PBEsol run on Sr3ZnIn (#63) finished: formation energy per atom = -0.26 eV/atom
N12 run on La2Co2O5 (#15) (remark: doubtful: it includes the strain energy of another functional's geometry) finished: formation energy per atom = -2.18 eV/atom
r²SCAN+D3(BJ) run on ScClI2 (C2/m) finished: formation energy per atom = -1.97 eV/atom
PBEsol run on Y2PtAg (#123) finished: formation energy per atom = -0.77 eV/atom
HSE06 run on MoCu2Ru2Ni3 (#25) finished: formation energy per atom = 0.27 eV/atom
PET-OMat-S+D3(BJ) (machine-learned potential) run on BaScAgSe3 (#11) finished: formation energy per atom = -1.47 eV/atom
PET-OMAD-S (machine-learned potential) run on Cs2Li2CdHgSe4 (#21) finished: formation energy per atom = -0.99 eV/atom
SCAN+rVV10 run on Ag4MoWO8 (#216) finished: formation energy per atom = -1.37 eV/atom
PBEsol run on SrHfIr2Al (#119) finished: formation energy per atom = -0.67 eV/atom
r²SCAN run on Au8SiGeO8 (#81) (remark: doubtful: two programs disagree under PBEsol) finished: formation energy per atom = -0.68 eV/atom
PET-OMat-S (machine-learned potential) run on MgCu2In (#225) finished: formation energy per atom = -0.08 eV/atom
HSE06 run on Hf4NbVGe4 (P4/m) finished: formation energy per atom = -0.72 eV/atom
PBEsol run on Y3RhIn2Al3 (#189) finished: formation energy per atom = -0.68 eV/atom
PBEsol run on ScTi2N2 (Immm) finished: formation energy per atom = -1.72 eV/atom
r²SCAN run on lanthanum orthoantimonate (LaSbO4) (#15) finished: formation energy per atom = -2.61 eV/atom
SOGGA run on SrIn2P2 (#166) (remark: doubtful: it includes the strain energy of another functional's geometry) finished: formation energy per atom = -0.56 eV/atom
rev-vdW-DF2 run on WVS4 (Pmma) finished: formation energy per atom = -0.99 eV/atom
SCAN+rVV10 run on Y2CoZn (#225) (remark: doubtful: it includes the strain energy of another functional's geometry) finished: formation energy per atom = -0.22 eV/atom
r²SCAN+D3(BJ)-ATM run on SrAu2AgGe (#44) finished: formation energy per atom = -0.46 eV/atom
HSE06 run on BaNiAuP (#129) (remark: doubtful: it includes the strain energy of another functional's geometry) finished: formation energy per atom = -0.71 eV/atom
PBEsol run on Co6CuAg (#25) finished: formation energy per atom = 0.23 eV/atom
LDA run on BiSb3Te6 (#6), free-standing 2D crystal, 1 layer finished: formation energy per atom = -0.08 eV/atom
LDA run on Pt2In3 (#164) (remark: doubtful: it includes the strain energy of another functional's geometry) finished: formation energy per atom = -0.46 eV/atom
BEEF-vdW run on CuIn6Sb2 (#189) (remark: doubtful: it includes the strain energy of another functional's geometry) finished: formation energy per atom = 0.06 eV/atom